Calculated properties

formula  system  theory  remark  result
asymmetrical tilt grain boundary Σ3 (7 7 -11)/(-5 -5 13), rotation axis [1-10], in fcc Al  -  r2SCAN + Landauer transport  this method missed its lab check  area-normalized resistance 0.286 fΩ m²; average reflection probability R for electrons incident from the (7 7 -11) grain 28.1 %; average reflection probability R for electrons incident from the (-5 -5 13) grain 29.5 %; conductance per area from the Landauer formula 1.009 ×10¹⁵ S/m²
bcc Mo(001) / fcc Ir(001) junction  stacking from bottom to top, 10:13 coincidence cell, strain ≤ 0.8%, close-packed rows rotated by 15° from one crystal to the next  r2SCAN + Landauer transport  this method missed its lab check; an idealized interface; it has moments that may be an artifact  area-normalized resistance 1.41 fΩ m²; mean electron reflection probability for incidence from the lower Mo 61.2 %; mean reflection coefficient for electrons arriving from the top Ir layer 75.6 %; conductance per area from the Landauer formula 0.4845 ×10¹⁵ S/m²
(105)[010] symmetric tilt GB in C11b-structure MoSi₂  -  r2SCAN + Landauer transport  this method missed its lab check on pure metals' clean boundaries; sensitive to the cell, as the crystal has few channels; may not be converged  area-normalized resistance 12.6 fΩ m²; average electron reflection coefficient 63.1 %; conductance per area from the Landauer formula 0.05018 ×10¹⁵ S/m²
bcc-Mo(001)/hcp-Ru(10-10) interface  stacking from bottom to top, 7:6 coincidence cell, strain ≤ 1.5%, close-packed rows rotated by 11° from one crystal to the next  r2SCAN + Landauer transport  this method missed its lab check; an idealized interface; it has moments that may be an artifact; a lower structure may exist  area-normalized resistance 1.15 fΩ m²; mean electron reflection probability for incidence from the lower Mo 57.5 %; mean reflection coefficient for electrons arriving from the top Ru layer 63.0 %; conductance per area from the Landauer formula 0.5247 ×10¹⁵ S/m²
fcc Rh(111) / 7 atomic planes of Ta-terminated rock-salt TaN(111) / fcc Cu(111) junction  bottom-to-top order, 12:9:13 commensurate interface supercell (surface cells per layer), max. strain 1.2%, layer-to-layer twist of close-packed rows 30°, then 14°  PBEsol + Landauer transport  the same calculation in r2SCAN missed its lab check on sharp joins of pure metals; an idealized interface; a layer is distorted or partly rebuilt; a lower structure may exist  area-normalized resistance 2.34 fΩ m²; mean electron reflection probability for incidence from the lower Rh 85.2 %; mean reflection coefficient for electrons arriving from the top Cu layer 70.2 %; conductance per area from the Landauer formula 0.3315 ×10¹⁵ S/m²
hcp Ti (31-43) twin boundary  -  LDA + Landauer transport  the same calculation in r2SCAN missed its lab check; may depend on the cell's size; its magnetic state is unsure  area-normalized resistance 2.72 fΩ m²; average electron reflection coefficient 63.7 %; conductance per area from the Landauer formula 0.2343 ×10¹⁵ S/m²
interface between Al- and Al₂-terminated θ-CuAl₂(110) slabs with 8.2 interfacial C atoms per nm²  lower layer first, close-packed rows parallel  r2SCAN + Landauer transport  this method missed its lab check on sharp joins of pure metals; an idealized interface; a lower structure may exist  area-normalized resistance 2.87 fΩ m²; average electron reflection coefficient 71.9 %; conductance per area from the Landauer formula 0.2510 ×10¹⁵ S/m²
bcc Mo(110) / Pnma Ru2Si(010) junction  stacking from bottom to top, 11:2 coincidence cell, strain ≤ 0.4%, close-packed rows rotated by 6° from one crystal to the next  PBEsol + Landauer transport  the same calculation in r2SCAN missed its lab check on sharp joins of pure metals; an idealized interface; may not be converged  area-normalized resistance 1.42 fΩ m²; mean electron reflection probability for incidence from the lower Mo 66.5 %; R̄ for electrons incident from the upper Ru₂Si 46.5 %; conductance per area from the Landauer formula 0.3974 ×10¹⁵ S/m²
bcc W(110) / D022 Al3Nb(112) junction  listed bottom to top, 12:3 surface-cell match, strain ≤ 1%, close-packed rows parallel  PBEsol + spin-orbit coupling + Landauer transport  the same calculation in r2SCAN missed its lab check on sharp joins of pure metals; an idealized interface; sensitive to the cell, as the crystal has few channels  area-normalized resistance 10.5 fΩ m²; mean electron reflection probability for incidence from the lower W 91.9 %; R̄ for electrons incident from the upper Al₃Nb 38.7 %; conductance per area from the Landauer formula 0.06241 ×10¹⁵ S/m²
fault with a displacement of approximately [0.67 -0.67 0.5] that started as the 1/2[1 -1 1] antiphase boundary on the (1 1 0) plane of CsCl-type IrAl  -  PBEsol + Landauer transport  the same calculation in r2SCAN missed its lab check on pure metals' clean boundaries; it slid to another displacement vector as it relaxed  area-normalized resistance 6.98 fΩ m²; average electron reflection coefficient 69.4 %; conductance per area from the Landauer formula 0.09940 ×10¹⁵ S/m²
metal-to-metal interface of bcc Mo(110) with an interfacial Cl dose of 12.5 × 10¹⁴ at/cm²  lower layer first, close-packed rows parallel  LAK + Landauer transport  the same calculation in r2SCAN missed its lab check on sharp joins of pure metals; an idealized interface; tunneling, so only an order of magnitude  area-normalized resistance 202 fΩ m²; average electron reflection coefficient 99.6 %; conductance per area from the Landauer formula 0.004927 ×10¹⁵ S/m²
interlayer of chlorine (8.1 atoms/nm²) sandwiched between two (111) surfaces of L1_2-ordered Al₃Sc  bottom-up stacking order, aligned close-packed rows, the two electrodes twinned with respect to each other  PBEsol + Landauer transport  the same calculation in r2SCAN missed its lab check on sharp joins of pure metals; an idealized interface; a lower structure may exist  area-normalized resistance 14.3 fΩ m²; average electron reflection coefficient 88.5 %; conductance per area from the Landauer formula 0.06209 ×10¹⁵ S/m²
the hcp Re(0001) / bcc Mo(110) junction  listed from the bottom up, matched at 15:14 surface cells, strained by up to 0.7%, each crystal's close-packed rows turned from the last one's by 11°  r2SCAN + Landauer transport  this method missed its lab check; an idealized interface  area-normalized resistance 0.810 fΩ m²; mean electron reflection probability for incidence from the lower Re 58.2 %; mean reflection coefficient for electrons arriving from the top Mo layer 45.0 %; conductance per area from the Landauer formula 0.6370 ×10¹⁵ S/m²
metal-to-metal interface of bcc W(110) with an interfacial B dose of 3.5 × 10¹⁴ at/cm²  lower layer first, close-packed rows parallel  PBEsol + Landauer transport  the same calculation in r2SCAN missed its lab check on sharp joins of pure metals; an idealized interface  area-normalized resistance 0.417 fΩ m²; average electron reflection coefficient 27.1 %; conductance per area from the Landauer formula 0.6492 ×10¹⁵ S/m²
asymmetrical tilt grain boundary Σ3 (331)/(5 5 11), rotation axis [1-10], in fcc Cu  -  r2SCAN + Landauer transport  this method missed its lab check  area-normalized resistance 0.0954 fΩ m²; average reflection probability R for electrons incident from the (331) grain 10.9 %; average reflection probability R for electrons incident from the (5 5 11) grain 8.74 %; conductance per area from the Landauer formula 1.032 ×10¹⁵ S/m²
(111)[1-10] symmetric tilt GB in C11b-structure WSi₂  -  LAK + Landauer transport  the same calculation in r2SCAN missed its lab check on pure metals' clean boundaries; sensitive to the cell, as the crystal has few channels  area-normalized resistance 8.01 fΩ m²; average electron reflection coefficient 52.0 %; conductance per area from the Landauer formula 0.06492 ×10¹⁵ S/m²
the Si-terminated fluorite NiSi2(111) / 4 atomic planes of bcc Ta(110) / Si-terminated fluorite NiSi2(111) junction  listed from the bottom up, matched at 5:8:5 surface cells, strained by up to 1.2%, each crystal's close-packed rows turned from the last one's by 25° then 25°, the two leads aligned  PBEsol + Landauer transport  the same calculation in r2SCAN missed its lab check on sharp joins of pure metals; an idealized interface  area-normalized resistance 3.44 fΩ m²; average electron reflection coefficient 68.0 %; conductance per area from the Landauer formula 0.1976 ×10¹⁵ S/m²
Σ25 (430)[001] symmetric tilt grain boundary in fcc Ir  -  PBEsol + Landauer transport  the same calculation in r2SCAN missed its lab check  area-normalized resistance 0.403 fΩ m²; average electron reflection coefficient 45.2 %; conductance per area from the Landauer formula 1.122 ×10¹⁵ S/m²
(30-32)[1-210] symmetric tilt grain boundary in AlB2-type TiB2  -  r2SCAN + Landauer transport  this method missed its lab check on pure metals' clean boundaries  area-normalized resistance 2.91 fΩ m²; average electron reflection coefficient 49.7 %; conductance per area from the Landauer formula 0.1707 ×10¹⁵ S/m²
the Σ25 (430)[001] symmetric tilt grain boundary in fcc Au  -  r2SCAN + Landauer transport  this method missed its lab check; may depend on the cell's size  area-normalized resistance 0.125 fΩ m²; average electron reflection coefficient 10.1 %; conductance per area from the Landauer formula 0.8082 ×10¹⁵ S/m²
fcc iridium(111) electrodes sandwiching roughly 5 Å of melt-quenched TiN  mean of 3 small samples, listed from the bottom up, close-packed rows parallel, the two leads aligned  r2SCAN + Landauer transport  this method missed its lab check on sharp joins of pure metals; a learned potential made the glass; the film has reacted with the leads  area-normalized resistance 4.85 fΩ m²
the asymmetric 104° grain boundary (2 -3 5)/(-1 0 -1) in MnP-type NiSi  -  LAK + Landauer transport  the same calculation in r2SCAN missed its lab check on pure metals' clean boundaries; may depend on the cell's size; may not be converged  area-normalized resistance 2.01 fΩ m²; average reflection probability R for electrons incident from the (2 -3 5) grain 52.8 %; average reflection probability R for electrons incident from the (-1 0 -1) grain 56.1 %; conductance per area from the Landauer formula 0.2710 ×10¹⁵ S/m²
the Σ31 (7-32)[11-2] symmetric tilt grain boundary in CsCl-type RuAl  -  r2SCAN + Landauer transport  this method missed its lab check on pure metals' clean boundaries; may not be converged  area-normalized resistance 0.808 fΩ m²; average electron reflection coefficient 52.1 %; conductance per area from the Landauer formula 0.6442 ×10¹⁵ S/m²
hcp Ru(0001) / C49 ZrSi2(001) junction  stacking from bottom to top, 17:4 coincidence cell, strain ≤ 1.9%, close-packed rows rotated by 11° from one crystal to the next  r2SCAN + Landauer transport  this method missed its lab check on sharp joins of pure metals; an idealized interface; may not be converged  area-normalized resistance 3.68 fΩ m²; mean electron reflection probability for incidence from the lower Ru 88.9 %; R̄ for electrons incident from the upper ZrSi₂ 48.8 %; conductance per area from the Landauer formula 0.1872 ×10¹⁵ S/m²